At the B3LYP-D4/C-PCM level, the first intermediate in the aqueous cleavage of the Si-H bond of Si-H at a corner of a ten-atom cage cut from silicon and capped with H, as on a (111) face (a cluster model of silicon) by NH2O⁻ (3 further explicit waters, etchant at 1 mol/L, associative path; at this point: adduct) shows a length of the Si–H bond to the leaving group of 1.504 Å, a new Si–O bond length of 1.900 Å and an angle θ between the newly formed bond and the bond to the leaving group (LG) of 89 °.
According to B3LYP-D4/C-PCM, the intermediate in the aqueous cleavage of the Si-H bond of Si(OSiH3)(SiH3)2-H (a cluster model of silicon's native oxide) by water (helped by NH3) (3 further explicit waters, etchant at 1 mol/L, associative path; at this point: adduct) has a length of the Si–H bond to the leaving group of 1.484 Å.
According to B3LYP-D4/C-PCM, the intermediate in the aqueous oxidation of the Si-H bond of SiH(SiH3)2-H (a cluster model of silicon) by HO2⁻ (6 further explicit waters, etchant at 1 mol/L, multistep oxidation; at this point: adduct) has a length of the Si–H bond to the leaving group of 1.500 Å, a new Si–O bond length of 1.964 Å and an angle θ between the newly formed bond and the bond to the leaving group (LG) of 81 °.
At the B3LYP-D4/C-PCM level, the second intermediate in the aqueous cleavage of the Si-H bond of SiF3-H by F⁻ with NH4⁺ (3 further explicit waters, etchant at 1 mol/L, its parts already together, associative path; at this point: adduct) shows a length of the Si–H bond to the leaving group of 1.491 Å, a new Si–O bond length of 1.986 Å and an angle θ between the newly formed bond and the bond to the leaving group (LG) of 87 °.
According to ωB97X-D3(BJ), the pre-reaction complex of the gas-phase ligand exchange SiH$_3$N(CH$_3$)$_2$ + SnCl$_4$ → SiH$_2$ClN(CH$_3$)$_2$ + SnHCl$_3$ (singlet state) has a r(Si–H) of the scissile bond of 1.47 Å, a Mayer bond index of the Si-H bond that the reaction cleaves of 0.97, a r(Sn–Cl) of the scissile bond of 2.33 Å, a Mayer bond index of the Sn-Cl bond that the reaction cleaves of 0.90, a r(Si–Cl) for the bond made in the reaction of 3.20 Å and a Mayer bond order of the Si–Cl bond formed in the reaction of 0.06.
At the B3LYP-D4/C-PCM level, the first intermediate in the aqueous oxidation of the Si-H bond of Si(SiH3)(SnH3)(OH)-H (a cluster model of SiGeSn) by peracetic acid (3 further explicit waters, etchant at 1 mol/L, multistep oxidation; at this point: adduct) shows a length of the Si–H bond to the leaving group of 1.483 Å.
At the B3LYP-D4/C-PCM level, the second intermediate in the aqueous cleavage of the Si-H bond of Si(OH)3-H by NH2O⁻ (3 further explicit waters, etchant at 1 mol/L, associative path; at this point: with the bond broken and a new group on the center) shows a length of the Si–H bond to the leaving group of 4.169 Å.
At the B3LYP-D4/C-PCM level, the first intermediate in the aqueous cleavage of the Si-H bond of SiH(GeH3)2-H (a cluster model of SiGe) by water (helped by NH3) (3 further explicit waters, etchant at 1 mol/L, associative path; at this point: adduct) shows a length of the Si–H bond to the leaving group of 1.485 Å, a new Si–O bond length of 1.829 Å and an angle θ between the newly formed bond and the bond to the leaving group (LG) of 91 °.
At the B3LYP-D4/C-PCM level, the intermediate in the aqueous oxidation of the Si-H bond of Si-H at a corner of a ten-atom cage cut from silicon and capped with H, as on a (111) face (a cluster model of silicon) by H2O2 with F⁻ (3 further explicit waters, etchant at 1 mol/L, its parts already together, multistep oxidation; at this point: adduct) shows a length of the Si–H bond to the leaving group of 1.497 Å, a new Si–O bond length of 1.869 Å and an angle θ between the newly formed bond and the bond to the leaving group (LG) of 91 °.
At the B3LYP-D4/C-PCM level, the first intermediate in the aqueous cleavage of the Si-H bond of Si(CH3)3-H (a cluster model of hydrogen-rich SiC or SiCO) by OH⁻ (3 further explicit waters, etchant at 1 mol/L, associative path; at this point: adduct) shows a length of the Si–H bond to the leaving group of 1.631 Å, a new Si–O bond length of 1.962 Å and an angle θ between the newly formed bond and the bond to the leaving group (LG) of 176 °.
At the B3LYP-D4/C-PCM level, the second intermediate in the aqueous cleavage of the Si-H bond of SiH(OH)2-H by F⁻ (3 further explicit waters, etchant at 1 mol/L, associative path; at this point: with the bond broken and a new group on the center) shows a length of the Si–H bond to the leaving group of 3.494 Å, a new Si–F bond length of 1.635 Å and an angle θ between the newly formed bond and the bond to the leaving group (LG) of 91 °.
At the ωB97X-D3(BJ) level, the gas-phase protolysis SiH(CH3)3 + PH3 → CH3Si(CH3)2PH2 + H2 shows a reacting Si-H bond length in reactant 1 of 1.49 Å, a first-reactant Mayer bond order for the Si–H bond that undergoes reaction of 0.94, a Hirshfeld partial charge on the Si atom of the first reactant of 0.36 e, a d(H–P) of the reacting bond in the second reactant of 1.42 Å and a Mayer bond order of the reacting H-P bond in the second reactant of 0.98.
According to B3LYP-D4/C-PCM, the second intermediate in the aqueous cleavage of the Si-H bond of Si-H at a corner of a ten-atom cage cut from silicon and capped with H, as on a (111) face (a cluster model of silicon) by water (helped by NH3) (3 further explicit waters, etchant at 1 mol/L, associative path; at this point: with the bond broken and a new group on the center) has a length of the Si–H bond to the leaving group of 3.432 Å, a new Si–O bond length of 1.660 Å and an angle θ between the newly formed bond and the bond to the leaving group (LG) of 38 °.
According to ωB97X-D3(BJ), the transition state of the gas-phase oxidative addition Rh(CH2CHCH2)(CO)2 + SiHCl3 → RhH(CH2CHCH2)(SiCl3)(CO)2 (singlet path) has a breaking silicon–hydrogen bond distance of 1.50 Å, a MBO of the breaking Si–H bond of 0.78, a bond-forming Rh···Si distance of 2.84 Å, a Mayer bond order of the forming Rh-Si bond of 0.24, a bond-forming Rh···H distance of 1.89 Å and a Mayer bond order of the forming Rh-H bond of 0.18.
At the ωB97X-D3(BJ) level, the transition structure for PtH(CH$_2$CHCH$_2$)$_2$(SiH$_3$) formation from Pt(CH$_2$CHCH$_2$)$_2$ and SiH$_4$ by gas-phase oxidative addition (on the S = 0 spin surface) shows a breaking silicon–hydrogen bond distance of 1.54 Å, a MBO of the breaking Si–H bond of 0.78, a bond-forming Pt···Si distance of 2.80 Å, a Mayer bond order of the forming Pt-Si bond of 0.25, a bond-forming Pt···H distance of 1.89 Å and a Mayer bond order of the forming Pt-H bond of 0.18.
According to ωB97X-D3(BJ), the gas-phase ligand-exchange reaction SiH(OCH$_3$)$_3$ + BH$_3$ → SiH$_2$(OCH$_3$)$_2$ + BH$_2$OCH$_3$ has a r_Si–H (new bond in product 1) of 1.48 Å, a Si-H Mayer BO (bond formed, product 1) of 0.95, a Hirshfeld atomic charge of silicon in product 1 of 0.44 e, a r_B–O (new bond in product 2) of 1.34 Å, a Mayer bond order of the second product's new boron–oxygen bond of 1.38 and a Hirshfeld (stockholder) charge on the second product's B atom of 0.19 e.